Calculated properties

With RPBE//r2SCAN+rVV10, we obtain for the reaction Ni* + TiF4(g) → [1 Ti in Ni's place, with 2 F adsorbed]* + NiF2(g) at a top Ni atom (originally bonded to 5 O) on clean NiO(100) (1.38 nm² cell) (remark: not checked against measurements) a reaction energy of the conversion of 1.89 eV.